Calculated properties

Within LAK with a full core hole on r2SCAN geometries, an O atom (neighbours Ga at 1.87 Å (which has 4 O), Ga at 1.91 Å (4 O), Ga at 1.91 Å (4 O)) in amorphous In-Ga-Zn oxide (In:Ga:Zn = 1:3:6) (defect-free, quenched sample 3, 1 eV broadening, energy scale calibrated to ZnO's measured peak) (remark: not checked against measurements; a learned potential made the glass) is found to have an oxygen K-edge photoabsorption cross section at peak 1 of 3 of 1.34 Mb, a X-ray absorption cross-section σ at the 2nd of 3 O K-edge peaks of 1.01 Mb and a maximum cross-section of the 3rd of 3 peaks in the O K-edge absorption spectrum of 0.45 Mb.

Within RPBE//rev-vdW-DF2, the reaction Mo(C6H6)(CO)3* → Mo(cyclo[CCHCHCHCHCH])(CO)3* + H* on Mo(110) (remark: this method puts whole depositions too far uphill) is found to have a reaction energy for separately adsorbed reactants and products of -0.02 eV.

the reactant complex of the gas-phase abstraction Ru(C2H5)Cp(CO)2 + OH → Ru(CH3CH)Cp(CO)2 + H2O (doublet spin state) was studied in ωB97X-D3(BJ), where its C–H separation for the bond that undergoes scission in the reaction equals 1.11 Å, its Mayer bond order (MBO) of the C–H bond cleaved during the reaction equals 0.92, its d(O–H) for the bond formed by the reaction equals 2.74 Å and its Mayer bond order of the O–H bond formed in the reaction equals 0.00.

Ru(10-15) with an adlayer of B atoms (in-plane cell area 1.35 nm²) was studied in r2SCAN+rVV10//rev-vdW-DF2 (remark: the surface itself rearranges; may be far too high, as forms that rebuild the surface were set aside), where its average formation energy per adsorbate at a coverage of 17.7 nm⁻², relative to gas-phase BH3 and H2 equals -1.55 eV and its average formation energy per adsorbate at a coverage of 20.7 nm⁻², relative to gas-phase BH3 and H2 equals -1.48 eV.

Within B3LYP-D4/C-PCM, the third transition state in the aqueous cleavage of the Si-N bond of Si(NH2)3-N(SiH3)2 (a cluster model of silicon nitride) by H3PO4 (3 further explicit waters, etchant at 1 mol/L, associative path; at this point: 2 H transfers) is found to have an interatomic distance r(Si-N) for the bond to the departing group of 1.734 Å and a modulus of the imaginary frequency ωi of 980 cm-1.

Within r2SCAN+rVV10, sphalerite-type Al0.75Sc0.25N with Gd occupying 12.5% of the cation sublattice (cell and ions relaxed to zero stress, single Al30Sc12Gd6N48 SQS cell) (remark: not checked against measurements) is found to have a lattice parameter a of 4.602 Å.

SrTiO3 crystallized in a perovskite lattice ((110) film clamped to the lattice of SrNbO3, space group Cc, pseudocubic axes a ≤ b, single domain at 0 K and fixed strain) was studied in GGA-PBEsol (remark: the same calculation in r2SCAN+rVV10 missed its lab check; the cell is polar, so this may be a frozen ferroelectric's response; omits the quantum motion that keeps real SrTiO3 non-polar), where its average static dielectric constant equals 73.6, its total (electronic + ionic) out-of-plane dielectric constant equals 72.7, its static dielectric constant ε0 in the a direction equals 80.3, its static κ along the b axis equals 80.3 and its c-axis static κ equals 60.4.

Within HSE, substitutional In on the W site in freestanding 2H-WSe2 monolayer (remark: a charge is only barely stable; such values missed their lab check) is found to have an ε(+1/0) − Ev of 0.05 eV, an Ec − ε(+1/0) of 2.03 eV, a vacuum-referenced (+1/0) charge transition level of -5.43 eV, an ε(-1/-2) − Ev of 2.06 eV, an Ec − ε(-1/-2) of 0.02 eV and a vacuum-referenced (-1/-2) charge transition level of -3.42 eV.